Simulation summary

| Compound | Symmetry | Method | Volume [Å³ per atom] |
|---|---|---|---|
| InTiF₄ | Pnma | r²SCAN+U | 15.8 |